Calculated properties

Co2CaO4 (I41/a, #88) by r2SCAN+U, with HSE06's ε∞ -> highest vibration at Γ, with the longitudinal shift 742 cm⁻¹